{"compound": "AgBiW2O8 (silver bismuth tungstate)", "space_group": "P-1", "method": "PBEsol", "bulk modulus [GPa]": 87}
{"compound": "RuNiIr", "space_group": "I4mm", "method": "PBEsol", "bulk modulus [GPa]": 305}
{"compound": "La2NiZn", "space_group": "Fm-3m", "method": "PBEsol", "bulk modulus [GPa]": 61}
{"compound": "BaAu2P4", "space_group": "I4/mmm", "method": "PBEsol", "bulk modulus [GPa]": 86}
{"compound": "Sr4S3Se", "space_group": "Pm-3m", "method": "PET-MAD-S 1.6+D3(BJ) (machine-learned potential)", "bulk modulus [GPa]": 52}
{"compound": "zinc-blende ZnS", "space_group": "F-43m", "observed": "bulk modulus = 77.1 GPa (cubic)", "method": "PET-MAD-S 1.6 (machine-learned potential)", "bulk modulus [GPa]": 75}
{"compound": "LaSrPdAg", "space_group": "Amm2", "method": "PBEsol", "bulk modulus [GPa]": 40}
{"compound": "LaCd2SnGe", "space_group": "I4mm", "method": "PBEsol", "bulk modulus [GPa]": 65}